{"compound": "LuYO2(O2)", "space_group": "Cm", "method": "r2SCAN meta-GGA", "me* [m_0]": 3.50}
{"compound": "ordered Na0.5Li1.5TiO3", "space_group": "C2/m", "method": "r2SCAN meta-GGA", "me* [m_0]": 2.90}
{"compound": "CdS", "space_group": "R3m", "method": "r2SCAN+rVV10", "me* [m_0]": 0.17, "observed": "CdS (hexagonal, P63mc): electron mass 0.21 m_e"}
{"compound": "C6H8N10O10", "space_group": "P-1", "method": "r2SCAN+rVV10", "me* [m_0]": 7.60}
{"compound": "K4ThMo4O16", "space_group": "I41/a", "method": "r2SCAN meta-GGA", "me* [m_0]": 2.80}
{"compound": "CsErCdTe3", "space_group": "Cmcm", "method": "r2SCAN+rVV10", "me* [m_0]": 0.51}
{"compound": "Ni2FeSbO6", "space_group": "R3", "method": "r2SCAN+U", "me* [m_0]": 18.00}
{"compound": "ordered Sr0.5Ca0.5MoO4", "space_group": "I-4m2", "method": "r2SCAN meta-GGA", "me* [m_0]": 1.30}
{"compound": "Tb2Se3", "space_group": "Pnma", "method": "r2SCAN meta-GGA", "me* [m_0]": 0.43}
{"compound": "Cd5PoS4", "space_group": "I-4m2", "method": "r2SCAN+rVV10", "me* [m_0]": 0.09}
{"compound": "C5H3AgN6", "space_group": "P21/c", "method": "r2SCAN+rVV10", "me* [m_0]": 4.20}
{"compound": "PdNpBr6", "space_group": "C2/m", "method": "r2SCAN+rVV10", "me* [m_0]": 2.40}
{"compound": "C14H9Cl2NO5", "space_group": "P-1", "method": "r2SCAN+rVV10", "me* [m_0]": 39.00}
{"compound": "K2BaNpS4", "space_group": "P2/m", "method": "r2SCAN+rVV10", "me* [m_0]": 9.50}
{"compound": "C10H4Cl8N2Zn", "space_group": "P42nm", "method": "r2SCAN+rVV10", "me* [m_0]": 4.30}
{"compound": "Tl2MnGaSe4", "space_group": "I-4", "method": "r2SCAN+rVV10", "me* [m_0]": 2.50}